Computed values

DFT (r2SCAN) predicts that monoclinic Rb₂TiBr₄I₂ (C2/m) has a formation energy per atom of -1.69 eV/atom.
r2SCAN+D3(BJ) predicts that monoclinic TiNbSe₄ (P2/m) has a cell volume per atom of 21.8 Å^3/atom.
In the lab, GeS (orthorhombic) shows a band gap of 1.6 eV (indirect). rev-vdW-DF2 gives trigonal GeS (germanium monosulfide) (P3m1) a theoretical band-gap energy of 0.19 eV.
rVV10 predicts that orthorhombic Ca₂Fe₃CoSi₄ (C222) has a cell volume per atom of 15.4 Å^3/atom.